compound; system; theory; remark; core-level Si 2p3/2 binding energy (from the vacuum level of the adsorbate-free surface, calibrated to one measured line) [eV]; core-level Si 2p3/2 binding-energy shift (relative to the substrate's own line) [eV]
hydroxylated α-cristobalite SiO2(101) (single silanols, 4.9 OH/nm²); "Si atom (in C6H15O3Si; bonded to 3 O, and to O of the surface) of the adsorbed product of the step O-H* + Si(OEt)4 → O-Si(OEt)3* + EtOH, at a coverage of 0.61/nm²"; PBEsol ΔSCF on r2SCAN+rVV10 geometries; "its lab check passed, but had no case like this; the product may have lower forms"; 108.08; -0.32